First-principles data

With ωB97X-D3(BJ), we obtain for gaseous YCl3(CO)⁺ (doublet, cation of: carbonyltrichloroyttrium) a zero-point energy of 0.274 eV, a lowest harmonic wavenumber of 14 cm-1 and a highest harmonic wavenumber of 2355 cm-1.